First-principles data

We ran LAK on r2SCAN geometries on a Zn atom (bonded to 4 O at 1.91 to 1.97 Å) in InGaZnO4 in a low-density amorphous state at 5.53 g/cm³ (defect-free, melt-quenched sample 1) (remark: such values missed their lab check; a learned potential made the glass) and found that its ⁶⁷Zn quadrupolar coupling constant C_Q is 43.6 MHz. We ran LAK on r2SCAN geometries on a Zn atom (bonded to 4 O at 1.91 to 2.02 Å) in amorphous In-Ga-Zn-O (In:Ga:Zn = 1:3:6) (defect-free, melt-quenched sample 2) (remark: such values missed their lab check; a learned potential made the glass) and found that its ⁶⁷Zn quadrupolar coupling constant C_Q is -19.8 MHz. We ran DFT (r2SCAN) on a Zn atom (bonded to 4 O; 3.75 Å from the defect) at interstitial H (charge -1; as H on metal; nearest metals Zn at 1.7 Å, In at 1.9 Å, Zn at 2.5 Å, In at 2.9 Å and Zn at 3.2 Å) in amorphous In-Ga-Zn-O (In:Ga:Zn = 1:1:4) (remark: such values missed their lab check; a learned potential made the glass; usually not the lowest form at this charge) and found that its ⁶⁷Zn quadrupolar coupling constant C_Q is 11.6 MHz and its η (EFG) is 0.72. We ran HSE06 on r2SCAN geometries on a Zn atom (bonded to 4 O at 1.89 to 2.13 Å) in amorphous In-Ga-Zn-O (In:Ga:Zn = 1:1:2) (defect-free, melt-quenched sample 3) (remark: such values missed their lab check; a learned potential made the glass) and found that its ⁶⁷Zn quadrupolar coupling constant C_Q is 25.0 MHz.